Simulation summary

With HSE, we obtain for trigonal SnGeC6 (P3m1) a volume of 9.7 A^3/atom.
With PET-OMAD-S (machine-learned potential), we obtain for rhombohedral HfY2MgO6 (R-3) a GH of 76.83 GPa, a VRH Young's modulus of 191.4 GPa, a stiffness matrix element C11 of 313.9 GPa, a stiffness matrix element C12 of 122.7 GPa, a stiffness matrix element C13 of 26.69 GPa and a stiffness matrix element C33 of 205.1 GPa.
With LDA, we obtain for cubic CrMo2W (F-43m) a ΔEf of 0.05 eV/atom.
Calculations on trigonal VTi5CN5 (P3m1) with HSE yield a calculated energy gap of 0.00 eV.
With optPBE-vdW, we obtain for CsMgAgSe2 (Cmme) a lowest zone-centre optic mode frequency (negative when imaginary) of 28.15 cm-1.
Calculations on monoclinic Fe2Sb2O7 (C2/m) with CHGNet 0.3.0 (machine-learned potential) (remark: not the ground state; doubtful: it relaxed to a cell whose proportions differ from the given one's by over 8%) yield a lowest zone-centre optic mode frequency (negative when imaginary) of -93.43 cm-1.
Calculations on tetragonal Mg2NaCsAs2 (P4mm) with r²SCAN+D4 yield a volume of 28.9 A^3/atom.
With LDA, we obtain for Sb2Te2SeS (P-1) a vt (polycrystal) of 1.483 km s⁻¹ and an elastic-constant Debye temperature TD of 163.1 K.